Computed values

Calculations on CsSbSe<sub>2</sub> (space group P-1, triclinic) with DFT-HSE06 yield a calculated direct band gap of 2.38 eV and a calculated band gap in the presence of spin-orbit coupling of 2.26 eV.

With DFT-HSE06, we obtain for Cd<sub>4</sub>Cs<sub>5</sub>As<sub>2</sub>Te<sub>2</sub>I<sub>3</sub> (space group P4/mmm, tetragonal) a calculated direct band gap of 2.03 eV and a calculated band gap in the presence of spin-orbit coupling of 1.85 eV.

With DFT-HSE06, we obtain for ordered Sr<sub>0.5</sub>Ca<sub>0.5</sub>O (space group I4<sub>1</sub>/amd, tetragonal) a calculated direct band gap of 5.02 eV and a calculated band gap in the presence of spin-orbit coupling of 4.99 eV.

Calculations on pyrochlore Tb<sub>2</sub>Ge<sub>2</sub>O<sub>7</sub> with DFT-HSE06 (remark: 4f levels left out) yield a calculated direct band gap of 5.19 eV and a calculated band gap in the presence of spin-orbit coupling of 5.05 eV.

With DFT-HSE06, we obtain for AgNa<sub>7</sub>Te<sub>4</sub> (space group P4<sub>2</sub>/nmc, tetragonal) a calculated direct band gap of 2.52 eV and a calculated band gap in the presence of spin-orbit coupling of 2.28 eV.

Calculations on V<sub>7</sub>Li<sub>2</sub>Si<sub>4</sub>S<sub>16</sub> (space group P1, triclinic) with DFT-HSE06 yield a calculated direct band gap of 2.65 eV.

With DFT-HSE06, we obtain for GeO (space group P2<sub>1</sub>2<sub>1</sub>2<sub>1</sub>, orthorhombic) a calculated direct band gap of 1.68 eV, a calculated band gap in the presence of spin-orbit coupling of 1.67 eV, a density of 4.67 g cm⁻³ and a decomposition energy ΔE<sub>d</sub> (compound minus competing phases) of 177 meV/atom.

Calculations on orthorhombic CaGeO<sub>3</sub> perovskite with DFT-HSE06 yield a calculated direct band gap of 3.98 eV, a density of 5.17 g cm⁻³ and a decomposition energy ΔE<sub>d</sub> (compound minus competing phases) of 95 meV/atom. Measurements on CaGeO3 (Pnma) find a density of 5.17 g/cm³ (perovskite).

Calculations on Pa<sub>2</sub>Pt<sub>2</sub>Y<sub>2</sub>Ce<sub>7</sub>O<sub>24</sub> (space group Imm2, orthorhombic) with DFT-HSE06 yield a calculated direct band gap of 2.12 eV.

With DFT-r2SCAN, we obtain for Ti<sub>3</sub>Ba<sub>6</sub>Te<sub>2</sub>O<sub>18</sub> (space group R-3m, rhombohedral) a calculated direct band gap of 2.23 eV.

With r²SCAN+U, we obtain for Mo<sub>4</sub>Na<sub>3</sub>O<sub>12</sub> (space group R-3, rhombohedral) a calculated direct band gap of 2.22 eV.

Calculations on AgGa5Se8 (space group P1) with DFT-HSE06 yield a calculated direct band gap of 2.02 eV and a calculated band gap in the presence of spin-orbit coupling of 1.94 eV.

Calculations on alpha-SrSiO<sub>3</sub> with DFT-HSE06 yield a calculated direct band gap of 6.53 eV.

With HSEsol, we obtain for CuSrLiGeSe<sub>4</sub> (space group I-4, tetragonal) a calculated direct band gap of 1.53 eV, a calculated band gap in the presence of spin-orbit coupling of 1.53 eV, a density of 4.89 g cm⁻³ and a decomposition energy ΔE<sub>d</sub> (compound minus competing phases) of 18 meV/atom.

With DFT-HSE06, we obtain for B<sub>3</sub>S<sub>4</sub>I (space group P3<sub>1</sub>21, trigonal) a calculated direct band gap of 3.73 eV and a calculated band gap in the presence of spin-orbit coupling of 3.61 eV.

With DFT-HSE06, we obtain for Zn<sub>2</sub>SiS<sub>4</sub> (space group I-42m, tetragonal) a calculated direct band gap of 4.38 eV.